Computed values

[DFT-r2SCAN] γ-Ge3N4 in Fd-3m, +2% uniaxial strain along [001], other dimensions held: uniaxial stress (tension positive) = 7.607 GPa
[DFT-r2SCAN] SrHgSi in P63/mmc, +1.6% uniaxial strain along [0001] (remark: doubtful: the k-mesh, or the interpolation on it, may be too coarse): uniaxial stress (tension positive) = 1.005 GPa